Computed values

- S_1 on Re(0001): r2SCAN+rVV10 shortest adatom–Re bond length at the saddle point of the hop with the lowest activation energy 2.31 Å, zTS − z_top(clean) for the lowest-barrier hop 1.86 Å, Bader partial charge at the lowest-barrier hop's transition state -0.68 e, abs(ms) of the adatom from Hirshfeld partitioning, saddle point of the lowest-barrier hop 0.00 μ_B